Simulation summary

| Crystal | Space group | System | Functional | Remark | Result | lab value |
|---|---|---|---|---|---|---|
| HgCdSTe | P-4m2 | Cl substituting for S, 1 in 8 | revPBE+D3(BJ) | doubtful: it includes the strain energy of another functional's geometry | substitutional energy 0.02 eV | - |
| BaSrZrTiO6 | F-43m | - | PBE0 | - | computed band-gap energy 4.68 eV | - |
| In<sub>2</sub>GaTe<sub>2</sub>Se | P3m1, no. 156 | - | PET-OMAD-S (machine-learned potential) | - | formation energy -0.31 eV/atom | - |
| TiNbCN | R3m, no. 160 | neutral V<sub>N</sub> defect, 28 atoms per supercell, pure elements as reference | DFT-PBEsol | - | ΔE<sub>f</sub> 2.12 eV | - |
| SiGe<sub>11</sub> | P3m1, no. 156 | Sb<sub>Si</sub> defect, substituted fraction x = 1/4 | GFN1-xTB (tight binding) | - | computed energy separation between the highest filled and lowest empty states 0.000 eV | - |
| 1T-TiSe<sub>2</sub> | - | - | DFT-r2SCAN | doubtful: it includes the strain energy of another functional's geometry | formation energy -1.27 eV/atom | - |
| Y<sub>2</sub>Sc<sub>3</sub>AlN<sub>6</sub> | C2/m, no. 12 | - | rVV10 | doubtful: the gap is so narrow that the bands may be inverted | electron band mass 0.25 mₑ | - |
| Pb4CdS4Se | Cm | - | DFT-PBE | doubtful: it includes the strain energy of another functional's geometry | formation energy -0.59 eV/atom | - |
| Ge<sub>2</sub>Si<sub>3</sub> | Cm, no. 8 | Mg<sub>Si</sub> defect (next to 1 Ge and 3 Si), substituted fraction x = 1/18 | DFT-PBE | doubtful: it includes the strain energy of another functional's geometry | substitutional energy 1.75 eV | - |
| NbW | Cmme, no. 67 | (010) face, d<sub>slab</sub> = 6.9 Å | DFT-PBE | - | surface energy γ 2.76 J/m^2 | - |
| Hf<sub>3</sub>ZrC<sub>2</sub>N<sub>2</sub> | Pmm2, no. 25 | O<sub>N</sub> defect (next to 6 Hf), 12.5% O doping | MS2 | - | density of states within about 0.4 eV of the Fermi energy 0.225 states/eV per atom | - |
| Hf<sub>3</sub>S<sub>4</sub> | C2/m, no. 12 | (001) face, d<sub>slab</sub> = 16.9 Å | DFT-PBEsol | - | average nearest-neighbor distance 2.508 Å; z<sub>max</sub> − z<sub>min</sub> of the slab's atomic positions 14.43 Å; minimum distance between any two atoms 2.422 Å | - |
| Zr<sub>2</sub>CN | P4/mmm, no. 123 | - | DFT-PBEsol | - | N(E<sub>F</sub>) 0.246 states/eV per atom; mean magnitude of the group velocity on the Fermi surface 8.092 10⁵ m/s | - |
| BiSb5Se9 | - | sheet | optB88-vdW | - | E<sub>vac</sub> − E<sub>CBM</sub> 5.08 eV | - |
| Sn<sub>2</sub>Ge<sub>2</sub>SeTe<sub>3</sub> | Cm, no. 8 | - | LAK | - | computed band-gap energy 0.42 eV | - |
| rock-salt KCl | - | (001) face, d<sub>slab</sub> = 6.2 Å | DFT-HSE06 | - | computed min. direct gap 6.151 eV | bulk KCl (rock-salt, Fm-3m): band gap = 8.5 eV (approximate) |
| GaSe | - | nanosheet, biaxial strain ε<sub>∥</sub> = -1% | HSEsol | - | computed max. energy gap near E<sub>F</sub> 3.206 eV; computed energy separation between the highest filled and lowest empty states 3.206 eV | - |
| w-BN | - | (11-20) face, d<sub>slab</sub> = 8.9 Å | DFT-HSE06 | - | E<sub>vac</sub> − E<sub>CBM</sub> 2.25 eV | BN (cubic, F-43m): electron affinity = -0.3 eV |
| AlVO<sub>4</sub> | P6<sub>3</sub>mc, no. 186 | Pb<sub>Al</sub> defect, substituted fraction x = 1/6 | DFT (LDA) | - | total spin magnetic moment of the cell 1 μ_B; maximum site-projected spin moment 0.342 μ_B | - |
| SiGe | R3m, no. 160 | - | optB88-vdW | - | computed max. energy gap near E<sub>F</sub> 0.466 eV; computed energy separation between the highest filled and lowest empty states 0.466 eV | Si0.5Ge0.5 (alloy, amorphous): optical gap = 1.45 eV (film, hydrogenated a-Si,Ge:H, about 50 at.% Ge, glow discharge, Tauc plot) |
| PbSiGe2 | R3m | - | PET-MAD-S 1.6 (machine-learned potential) | - | G<sub>H</sub> 28.05 GPa; Hill Young's modulus E<sub>H</sub> 71.92 GPa; C<sub>11</sub> 92.50 GPa; C<sub>12</sub> 35.67 GPa; C<sub>13</sub> 32.74 GPa; C<sub>33</sub> 108.7 GPa | - |
| Hf<sub>3</sub>Ge<sub>2</sub> | P4/mbm, no. 127 | (100) face, d<sub>slab</sub> = 10.7 Å | DFT-PBE | - | density of states within about 0.2 eV of the Fermi energy 0.794 states/eV per atom | - |
| ThTc<sub>2</sub>Si<sub>2</sub> | I4/mmm, no. 139 | neutral V<sub>Tc</sub> defect, biaxially strained by +1.6% in the (001) plane (ordered-cell indices), supercell of 25 atoms, chemical potentials of the pure elements | AM05 | doubtful: it includes the strain energy of another functional's geometry | ΔE<sub>f</sub> 1.88 eV | - |
| Ca<sub>2</sub>ZnN<sub>2</sub> | I4/mmm, no. 139 | (110) face, d<sub>slab</sub> = 10.0 Å | DFT (LDA) | doubtful: it includes the strain energy of another functional's geometry | surface energy γ 0.77 J/m^2 | - |
| CsKMnH6 | F-43m | - | MACE-MPA-0 (machine-learned potential) | - | lowest optical-branch frequency at the BZ center (negative for an imaginary mode) -168.4 cm-1 | - |
| TiMo | Cmmm, no. 65 | (010) face, d<sub>slab</sub> = 18.4 Å | DFT (LDA) | - | electron work function 4.92 eV | - |
| Pb<sub>2</sub>GeSi<sub>3</sub>N<sub>8</sub> | Pm, no. 6 | - | PET-OMat-S (machine-learned potential) | - | cell volume per atom 13.2 Å³/atom | - |
| LiCu<sub>2</sub>Sn | P6<sub>3</sub>/mmc, no. 194 | - | DFT-PBE | - | density of states within about 0.2 eV of the Fermi energy 0.235 states/eV per atom | - |
| SnSiGe<sub>2</sub> | R3m, no. 160 | - | DFT-PBEsol | - | length of lattice vector a 4.122 Å; lattice parameter c 20.26 Å | - |
| alpha-Y | - | neutral V<sub>Y</sub> defect, 36 atoms per supercell, pure elements as reference | DFT-r2SCAN | - | ΔE<sub>f</sub> 2.10 eV | - |
| tetradymite-type Sb<sub>2</sub>SeTe<sub>2</sub> | - | nanosheet, 1 ML | PBE+D3(BJ) | - | cleaving energy 0.46 J/m^2 | - |
| InScO<sub>3</sub> | C2/m, no. 12 | (001) face, d<sub>slab</sub> = 13.1 Å | DFT-PBE | - | computed min. direct gap 2.896 eV | - |